At the HSE06 on r2SCAN+rVV10 geometries level, the 8-formula-unit SrTiO3 perovskite supercell with 3 Zr substituted for Ti (P1, one SQS, σij = 0) (remark: not checked against measurements) shows a calculated band gap of 3.95 eV.